DFT results

- VWRhPt (Pmmm), Ni substituting for Pt, 1 in 8: DFT (PBEsol) energy of substitution 0.88 eV
- ZrSiC2 (P3m1), Nb substituting for Zr, 1 in 9: DFT-LDA (remark: doubtful: it includes the strain energy of another functional's geometry) energy of substitution 0.65 eV
- Al4PtRu3 (Pmmm), Zn-for-Al substitution (Zn_Al) (next to 6 Al and 8 Ru), 1 in 16: PET-MAD-S 1.6 (machine-learned potential) energy of substitution 1.68 eV
- CuO6Ta2 (Immm), Al-for-Cu substitution (Al_Cu) (site 2 of 2), 1 in 4: r2SCAN meta-GGA energy of substitution -4.52 eV
- Ge2LaO8Ta (I-4), In-for-Ge substitution (In_Ge) (site 1 of 2), 1 in 4: PET-OMat-S (machine-learned potential) energy of substitution 1.03 eV
- Ga4Al3N7 (Cm), B substituting for Ga (site 4 of 4), 1 in 8: optB88-vdW (remark: doubtful: it includes the strain energy of another functional's geometry) energy of substitution 0.12 eV
- CsH3Na2 (Immm), Ca-for-Na substitution (Ca_Na), 1 in 18: r2SCAN+rVV10 energy of substitution 0.59 eV
- Ca2AgAl7 (P4mm), Mg substituting for Ag, 1 in 4: PET-OMat-S (machine-learned potential) energy of substitution 0.95 eV
- GaAl3P4 (Pmm2), Zn substituting for Al (site 1 of 2), 1 in 12: vdW-DF-C09 (remark: doubtful: it includes the strain energy of another functional's geometry) energy of substitution 1.73 eV
- Ca3NaO6Ru (R-3c), Mn-for-Ru substitution (Mn_Ru), 1 in 4: HSE06 hybrid DFT (remark: not the ground state; doubtful: it includes the strain energy of another functional's geometry) energy of substitution 0.04 eV
- Ag4Ge2HgS7 (Cc), Zn-for-Ag substitution (Zn_Ag) (site 4 of 4), 1 in 8: PET-OMat-S (machine-learned potential) energy of substitution -0.61 eV
- LaSc5Al4 (P4/mmm), Sr substituting for La, 1 in 4: r2SCAN meta-GGA energy of substitution 0.96 eV
- Pt2Ag3 (R-3m), Zn substituting for Ag (next to 6 Ag and 6 Pt), 1 in 21: DFT (PBEsol) energy of substitution -0.77 eV
- Ge3Ir4La2Ni (P-4m2), Ag-for-Ir substitution (Ag_Ir) (site 2 of 3), 1 in 12: PET-OMAD-S (machine-learned potential) energy of substitution 1.23 eV
- AlMo3Nb3Pt (R3), Pb-for-Al substitution (Pb_Al), 1 in 4: rev-vdW-DF2 (remark: doubtful: it includes the strain energy of another functional's geometry) energy of substitution 2.35 eV
- Ca2AsH (Cmcm), Bi substituting for Ca (12-fold site), 1 in 16: MS0 (remark: doubtful: it includes the strain energy of another functional's geometry) energy of substitution 3.08 eV
- Cr2Ti (Fd-3m), In-for-Ti substitution (In_Ti), 1 in 8: DFT (PBEsol) energy of substitution 1.20 eV
- Pt5Rh (P4/mmm), Pd-for-Pt substitution (Pd_Pt) (site 3 of 3), 1 in 45: rev-vdW-DF2 (remark: doubtful: it includes the strain energy of another functional's geometry) energy of substitution 0.07 eV
- Gd3O6Y (R-3), Pb-for-Y substitution (Pb_Y) (site 2 of 2), 1 in 4: DFT (PBEsol) energy of substitution 7.28 eV
- HfS4Se2Zr2 (P3m1), vanadium-for-Hf substitution, 1 in 4: r2SCAN+D3(BJ) energy of substitution 2.84 eV
- BCa3O3P (P63/mmc), Al-for-B substitution (Al_B), 1 in 6: r2SCAN meta-GGA energy of substitution 1.61 eV
- HfGeO4 (P-421m), Ga substituting for Ge, 1 in 4: PET-MAD-S 1.6+D3(BJ) (machine-learned potential) energy of substitution 1.18 eV
- chalcopyrite As2CdSi, Bi-for-Cd substitution (Bi_Cd), 1 in 8: SevenNet-0 (machine-learned potential) energy of substitution 0.57 eV
- Ca2S4Si (Fddd), Ag-for-Ca substitution (Ag_Ca), 1 in 8: DFT (PBEsol) energy of substitution 5.05 eV
- AuCaScSe3 (P21/m), K-for-Ca substitution (K_Ca), 1 in 4: OFR2 (remark: doubtful: it includes the strain energy of another functional's geometry) energy of substitution 1.85 eV
- GeTa2 (Pnma), Al-for-Ge substitution (Al_Ge), 1 in 8: HSE06 hybrid DFT energy of substitution 0.49 eV
- Hg5ZnSeTe5 (P1), As substituting for Te (site 4 of 5), 1 in 15: r2SCAN-L (remark: doubtful: it includes the strain energy of another functional's geometry) energy of substitution 0.97 eV
- Bi2MnO6Zn (R3), Al-for-Zn substitution (Al_Zn), 1 in 4: HSE06 hybrid DFT energy of substitution -4.35 eV
- GeSi12C (R3m), P substituting for Ge, 1 in 4: r2SCAN meta-GGA energy of substitution 0.03 eV
- CCo2MgRh (Pmmm), Li-for-Mg substitution (Li_Mg), 1 in 6: SevenNet-0 (machine-learned potential) energy of substitution 0.50 eV
- GeSi7 (I-42m), P-for-Si substitution (P_Si) (site 2 of 3), 1 in 28: DFT-LDA (remark: doubtful: it includes the strain energy of another functional's geometry) energy of substitution 0.10 eV
- AuBi6Pd3Sb2 (R-3), Zn-for-Au substitution (Zn_Au), 1 in 4: AM05 (remark: doubtful: it includes the strain energy of another functional's geometry) energy of substitution 0.54 eV